DFT results

Task: estimate the vdW-DF3-opt1 result for a Se_As center (site 3 of 6) in GaAl3B2As6 [P3m1, trigonal] (site fraction 1/24) (remark: doubtful).
Answer: substitution energy 0.00 eV